Computed values

- MoVS4 (#187), antimony substituting for vanadium, 1 of 4 replaced: rev-vdW-DF2 near-Fermi-level density of states (DOS, window half-width ≈ 0.4 eV) 0.381 states/eV per atom, net spin magnetization integrated over the cell 0.003 Bohr magnetons, maximum site-projected spin moment 0.001 Bohr magnetons
- anatase-type ZrO2, (1 0 0) surface plane, slab thickness = 8.1 Å: AM05 (remark: doubtful: it includes the strain energy of another functional's geometry) γ_surf 0.88 J m⁻² [measured: ZrO2 (monoclinic, P21/c): mean surface energy = 2.9 J/m² (surface enthalpy, hydrated surface, averaged over facets, calorimetry on nanoparticles)]
- TaMo3S8 (#25), neutral sulfur vacancy (site 1 of 4), 24-site supercell: PBE+D3(BJ) near-Fermi-level density of states (DOS, window half-width ≈ 0.4 eV) 0.322 states/eV per atom
- HfSeTe (#156), nanosheet, 4L: LDA+SOC (remark: doubtful) work function 4.97 eV
- MgCd2O3 (#156), (11-20) surface plane, slab thickness = 8.7 Å: r2SCAN meta-GGA γ_surf 0.95 J m⁻²
- Mg3ZnO4 (#166), (11-20) surface plane, slab thickness = 6.0 Å: HSEsol conduction band minimum below the vacuum level 2.73 eV
- Sb4S3Te3 (#8): PET-OMat-S+D3(BJ) (machine-learned potential) volume per atom 27.7 Å³ per atom
- HfTi3O8 (#3), neutral titanium vacancy (site 1 of 3), 24-site supercell: DFT (PBEsol) (remark: doubtful) net spin magnetization integrated over the cell 2.071 Bohr magnetons
- Ir5CoAl6 (#65), (0 1 0) surface plane, slab thickness = 19.1 Å: PET-OMat-S (machine-learned potential) γ_surf 1.75 J m⁻²
- TiCrC2 (#166), (10-10) surface plane, slab thickness = 5.1 Å: DFT (PBE) (remark: doubtful) work function 4.34 eV
- TaNb3N4 (#25), neutral niobium vacancy (site 1 of 3), relative to the pure elements, supercell of 32 atoms: DFT (PBEsol) formation enthalpy 3.81 eV
- Al4PAs3 (#38), mercury substituting for aluminum (next to 2 As and 2 P), 1 of 32 replaced: r2SCAN meta-GGA unit-cell edge length a 3.989 angstrom, cell length b 7.960 angstrom, unit-cell parameter c 11.29 angstrom, mean dopant-site bond length (CN = 4) 2.586 angstrom, ΔV/V (per-atom volumes) 0.616 %
- Al2Se3 (#9), antimony substituting for selenium (site 1 of 3), 5.56% Sb doping: DFT (PBEsol) unit-cell edge length a 11.75 angstrom, cell length b 6.739 angstrom, unit-cell parameter c 7.252 angstrom, mean dopant-site bond length (CN = 2) 2.588 angstrom, ΔV/V (per-atom volumes) 0.940 %
- PtS2, aluminum substituting for platinum in a sheet, 25% Al doping: revTPSS work function 6.47 eV
- In4Se3S (#8), nanosheet, 2L: HSE06@PBE (remark: doubtful) conduction band minimum below the vacuum level 4.44 eV
- wurtzite MgSe (#186), (11-20) surface plane, slab thickness = 4.2 Å: HSE06@PBE conduction band minimum below the vacuum level 3.05 eV